DFT results

Within PBEsol, Zr3Cu in Pm-3m is found to have a mean atomic volume of 19 Å^3/atom.
Within M06-SX, Mg3Cd2HgTe6 in Cm (+3% uniaxial strain along [100]) is found to have a theoretical band-gap energy of 1.9 eV.
Within r2SCAN, Ba2InSnP in P21/m is found to have a volumetric mass density of 5.235 g cm⁻³, an average nearest-neighbor distance of 2.956 Å, a unit-cell parameter a of 8.217 Å, a lattice parameter b of 4.911 Å, a c of 8.492 Å and a conventional unit-cell parameter β of 93.63 °.
Zr3Ru3Ge2Si in P-62m was studied in HSE06, where its near-Fermi-level density of states (DOS, window half-width ≈ 0.2 eV) equals 0.321 states/eV per atom.
Ba2Mg6SnSi2 in Cm was studied in r2SCAN, where its near-Fermi-level density of states (DOS, window half-width ≈ 0.4 eV) equals 0.354 states/eV per atom.
ScFe4Ga in F-43m (spins tetrahedral) was studied in PBEsol, where its near-Fermi-level density of states (DOS, window half-width ≈ 0.2 eV) equals 1.166 states/eV per atom, its largest local magnetic moment (spin contribution) equals 1.261 Bohr magnetons and its energy relative to the FM-initialized state equals 138.8 meV per Fe atom.
Within PET-OMAD-S (machine-learned potential), Bi2S2Te in I4/mmm is found to have a mean atomic volume of 27 Å^3/atom.
Pb3Cd3SSe5 in P3m1 was studied in PET-OMat-S (machine-learned potential), where its heat of formation equals -0.5 eV/atom.
Within HSE06, AuCoO2 in P63/mmc (remark: doubtful: two programs disagree under PBEsol) is found to have a c of 12.07 Å, a minimum distance from Au to its nearest neighbors of 2.080 Å and a longest Au–neighbour distance in the first coordination sphere of 2.080 Å.
Mo3WS12 in Cm was studied in LC-ωPBE, where its photon energy at which the absorption coefficient reaches 10 μm⁻¹ equals 6.406 eV, its optical reflectivity at a wavelength of 589 nm equals 16.11 %, its n(589 nm) equals 2.341, its optical constant k at λ = 589 nm equals 0.000, its n(193 nm) equals 3.553 and its optical constant k at λ = 193 nm equals 0.157.
Ag2PdAuSn2 in P4/nmm was studied in PET-OMat-S (machine-learned potential), where its heat of formation equals -0.2 eV/atom.
Within MACE-MPA-0 (machine-learned potential), Sr3AsClBr2 in P4/mmm (+1% biaxial strain in the (001) plane) is found to have a strain energy of 1.762 meV atom⁻¹ and a half-trace of the in-plane stress tensor (compression negative) of 0.789 GPa.
Within CHGNet 0.3.0+D3(BJ) (machine-learned potential), Zn4AlGaO7 in P63/mmc is found to have a mean atomic volume of 11 Å^3/atom.
MnPdN2 in I-42d (-3.6% uniaxial strain along [100], other dimensions held) was studied in PBEsol, where its near-Fermi-level density of states (DOS, window half-width ≈ 0.2 eV) equals 0.669 states/eV per atom, its strain energy equals 12.38 meV atom⁻¹ and its applied uniaxial stress (σ > 0 for tension) equals -10.40 GPa.
MgLi2SiS2Se2 in Pm (Pm order with 58% unlike pairs) was studied in HSE06 (remark: doubtful: it includes the strain energy of another functional's geometry), where its ΔE vs. C2 order equals 3.274 meV atom⁻¹.
Within MACE-MPA-0+D3(BJ) (machine-learned potential), CuH2OCl in Pmma is found to have a mean atomic volume of 11 Å^3/atom.